Simulation summary

SCAN+rVV10 predicts that a free-standing 2D crystal of MnMg₂I₆ in P3̄1m (2-layer) has a maximum local spin moment of 4.473 μ_B.

r2SCAN+rVV10 predicts that a (001) slab of FeTeO₃F in P2₁/c (18.5 Å slab) (remark: not the ground state) has a maximum local spin moment of 4.053 μ_B.

DFT (r2SCAN) gives a (110) slab of neptunium dioxide (NpO₂) in Fm3̄m (9.4 Å slab) a maximum local spin moment of 2.693 μ_B.

DFT (LDA) predicts that a neutral C vacancy in CsCuC2 in P42/mmc (32-atom cell) (remark: doubtful: differences from other cells or methods may come from unequal k-meshes, smearings or other settings) has a maximum local spin moment of 1.512 μ_B.

DFT-PBEsol predicts that silicon incorporated on the oxygen sublattice (Si(O)) (6-fold site) in hexagonal lanthanum oxide (x_Si = 5.56%) (remark: doubtful: two programs disagree under PBEsol) has a maximum local spin moment of 0.812 μ_B.

DFT-PBEsol predicts that a (110) slab of Cu₂Ge₃O₈ in C2/m (9.7 Å slab) (remark: not the ground state; doubtful: two programs disagree under PBEsol) has a maximum local spin moment of 0.621 μ_B.

hybrid DFT (HSE06) gives Co₁₄FeGe in P4/mmm a maximum local spin moment of 3.302 μ_B.

PBEsol+U+SOC predicts that Cs2UBr6 in Fm-3m has a maximum local spin moment of 1.594 μ_B and a maximum absolute m_orb over all atomic sites of 3.616 μ_B.

HSE06+D3(BJ) gives SnVS₄ in C2/m (remark: doubtful: the cells may be in different spin or electronic states, so their differences needn't come from the stated change) a maximum local spin moment of 1.204 μ_B.

mBEEF predicts that a neutral hydrogen vacancy (V(H)) in PdCs₂H₂ in Pnnm (calculated in a cell of 30 atoms) (remark: doubtful: the result may have an error that comes from the set-up or the analysis) has a maximum local spin moment of 0.185 μ_B.

DFT (r2SCAN) gives FeK₂GeTe₄ in I4̄2m a maximum local spin moment of 3.513 μ_B.

hybrid DFT (HSE06) predicts that a (001) slab of CrUO₄ in P2₁/c (10.7 Å slab) has a maximum local spin moment of 2.412 μ_B.

DFT (r2SCAN) gives rhenium incorporated on the tungsten sublattice (Re(W)) in calcium tungstate (CaWO₄) in C2/c (substitution level 1/4) (remark: doubtful: the result may have an error that comes from the set-up or the analysis) a maximum local spin moment of 0.419 μ_B.

HSE12s predicts that a (100) slab of VBaAs₂O₈ in C2/m (12.3 Å slab) has a maximum local spin moment of 0.191 μ_B.

HISS gives a (112̄0) slab of iron carbodiimide (FeCN₂) in P6₃/mmc (4.6 Å slab) (remark: not the ground state) a maximum local spin moment of 3.499 μ_B.

hybrid DFT (HSE06) gives the (110) surface of TiIrCoSi in F-43m (6.3 Å film) (remark: not the ground state) a maximum local spin moment of 1.729 μ_B.